Computed values

r2SCAN on r2SCAN+rVV10 geometries run on bare Ir(111), surface Ir atom (bonded to 9 Ir, and to C of the adsorbate; 0.1 Å above the adsorbate-free surface's top heavy atom) beside the adsorbed product of the step NMe2* → NMe* + CH3* (earlier: NMe2 is adsorbed alone), coverage 0.98 per nm² (remark: the product may have lower forms) finished: Bader charge on Ir in the ground state = 0.08 e, net Bader charge of the core-ionized iridium atom, core-hole charge included = -0.10 e